DFT results

Crystal	Case	Functional	Remark	Energy relative to the start at s = 4.47 Å [meV per 5-atom cell]
AlGaSe3 quintuple layer of α-In2Se3 type (Se-Ga-Se-Al-Se from the top)	polar form with its fourfold metal at the bottom, uniform polarization reversal at fixed lattice, starting from fourfold metal below and sixfold above, s = path length over all atoms	r²SCAN+rVV10	not checked against measurements	-330.7